Calculated properties

formula, space group, case, method, remark, result
CuNiYMg, "F-43m, no. 216", using the MgScNiCu cell parameters, HLE17, -, density of states N(E) averaged over approximately EF ± 0.2 eV 0.596 states/eV per atom; average Fermi velocity 5.058 10⁵ m/s; maximum local spin moment 0.002 μB
Al4RhMo3, "Cmmm, no. 65", using the Ru3RhAl4 cell parameters, SCAN, -, density of states N(E) averaged over approximately EF ± 0.2 eV 0.628 states/eV per atom
CuAgInPd, "P4mm, no. 99", using the PdAuAgCu cell parameters, optB88-vdW, -, density of states N(E) averaged over approximately EF ± 0.2 eV 0.349 states/eV per atom
InIrY2, "P4/mmm, no. 123", -, r2SCAN+rVV10+SOC, -, density of states N(E) averaged over approximately EF ± 0.2 eV 0.547 states/eV per atom
ordered Sn0.5Ge0.2Si0.3, "Imm2, no. 44", -, WC, -, density of states N(E) averaged over approximately EF ± 0.2 eV 0.111 states/eV per atom
VSe2, "P63mc, no. 186", using the VS2 cell parameters, rVV10+SOC, -, density of states N(E) averaged over approximately EF ± 0.2 eV 0.778 states/eV per atom
GaLaSi, "Pmmm, no. 47", -, GGA-PBEsol, -, density of states N(E) averaged over approximately EF ± 0.2 eV 0.286 states/eV per atom; intraband plasma frequency ωp (isotropic average) 2.841 eV; ρ0λ averaged over transport directions 33.45 10⁻¹⁶ Ω m²
HgLuOS, "Cmme, no. 67", -, r2SCAN+D3(BJ), -, density of states N(E) averaged over approximately EF ± 0.2 eV 0.619 states/eV per atom
CdFe2Y3, "P4/mmm, no. 123", using the Y3Fe2Zn cell parameters, GGA-PBEsol, -, density of states N(E) averaged over approximately EF ± 0.2 eV 1.289 states/eV per atom; spin polarization around the Fermi energy -58.09 %; maximum local spin moment 1.601 μB
CoAuTe2, "P63/mmc, no. 194", -, GGA-PBEsol, doubtful, density of states N(E) averaged over approximately EF ± 0.2 eV 0.547 states/eV per atom
MgPd3Ag2, P-3m1, -, rSCAN, -, density of states N(E) averaged over approximately EF ± 0.2 eV 0.194 states/eV per atom
CaYPt4In2, P-6m2, -, r2SCAN+SOC, -, density of states N(E) averaged over approximately EF ± 0.2 eV 0.381 states/eV per atom
AlPt5, "P-62m, no. 189", using the Pt5In cell parameters, r2SCAN-L, -, density of states N(E) averaged over approximately EF ± 0.2 eV 1.071 states/eV per atom
Ni6GeSi2, P-6, -, r²SCAN, -, density of states N(E) averaged over approximately EF ± 0.2 eV 0.317 states/eV per atom
ordered VNiGe0.5Si0.5, "P4mm, no. 99", -, r2SCAN-L, -, density of states N(E) averaged over approximately EF ± 0.2 eV 0.978 states/eV per atom
Y2AgAuTe, P-6m2, at 3 GPa, r²SCAN, -, density of states N(E) averaged over approximately EF ± 0.2 eV 0.919 states/eV per atom
SnZnAu2S3Te, "Cm, no. 8", using the Au2CdSnS3Te cell parameters, BEEF-vdW, -, density of states N(E) averaged over approximately EF ± 0.2 eV 0.317 states/eV per atom
Cu2GeS3, "Imm2, no. 44", -, r²SCAN, -, density of states N(E) averaged over approximately EF ± 0.2 eV 0.062 states/eV per atom; energy per atom referenced to the Cmc21 structure -4.890 meV per atom
AlB2-type TaB2, "P6/mmm, no. 191", "-3% [11-20] uniaxial strain, lateral dimensions fixed", rMS-RPBEl, -, "density of states N(E) averaged over approximately EF ± 0.2 eV 0.326 states/eV per atom; average Fermi velocity 8.992 10⁵ m/s; strain energy per atom 17.61 meV per atom; uniaxial stress (+ tensile, − compressive) -21.16 GPa"
Sr2GeAl7, "P-4m2, no. 115", -, r²SCAN, -, density of states N(E) averaged over approximately EF ± 0.2 eV 0.239 states/eV per atom
IrPt2Ge, "Fmmm, no. 69", -, WC, -, density of states N(E) averaged over approximately EF ± 0.2 eV 0.668 states/eV per atom
Au2Nb3, "I4/mmm, no. 139", -2.4% isotropic strain within the (001) plane, r2SCAN+rVV10, -, density of states N(E) averaged over approximately EF ± 0.2 eV 0.679 states/eV per atom
YC, "Cmcm, no. 63", -, HSE, -, density of states N(E) averaged over approximately EF ± 0.2 eV 0.330 states/eV per atom; average Fermi velocity 5.960 10⁵ m/s
CaMg3, "Pm-3m, no. 221", using the Mg3Y cell parameters, HSE, -, density of states N(E) averaged over approximately EF ± 0.2 eV 0.487 states/eV per atom
W3Ru, Pm-3n, -, WC, -, density of states N(E) averaged over approximately EF ± 0.2 eV 1.056 states/eV per atom
Sr2CaZn3, P4/mmm, -, GGA-PBEsol, -, density of states N(E) averaged over approximately EF ± 0.2 eV 0.684 states/eV per atom; intraband plasma frequency ωp (isotropic average) 4.750 eV; ωp (basal plane) 4.959 eV; c-axis Drude plasma frequency 4.303 eV; ρ0λ averaged over transport directions 14.66 10⁻¹⁶ Ω m²; resistivity–mean free path product in the basal plane 13.04 10⁻¹⁶ Ω m²
PdZrMg2, "P4/mmm, no. 123", -, DFT-LDA, -, density of states N(E) averaged over approximately EF ± 0.2 eV 0.769 states/eV per atom
Ru2CaGeAs, "I4mm, no. 107", -, r2SCAN-L, -, density of states N(E) averaged over approximately EF ± 0.2 eV 0.556 states/eV per atom
SnNi, "P21/m, no. 11", using the CuSn cell parameters, BEEF-vdW, -, density of states N(E) averaged over approximately EF ± 0.2 eV 0.705 states/eV per atom; average Fermi velocity 4.843 10⁵ m/s
HfZrMo4, F-43m, -, GGA-PBEsol, -, density of states N(E) averaged over approximately EF ± 0.2 eV 0.540 states/eV per atom; intraband plasma frequency ωp (isotropic average) 5.137 eV; ρ0λ averaged over transport directions 11.53 10⁻¹⁶ Ω m²
Al3Pt2Lu, "P6/mmm, no. 191", -, SOGGA, -, density of states N(E) averaged over approximately EF ± 0.2 eV 0.392 states/eV per atom; intraband plasma frequency ωp (isotropic average) 5.110 eV; ωp (basal plane) 4.737 eV; c-axis Drude plasma frequency 5.783 eV; ρ0λ averaged over transport directions 13.55 10⁻¹⁶ Ω m²; resistivity–mean free path product in the basal plane 13.48 10⁻¹⁶ Ω m²
Cu2LaBaSb2, "P-3m1, no. 164", -, DFT-LDA, -, density of states N(E) averaged over approximately EF ± 0.2 eV 0.593 states/eV per atom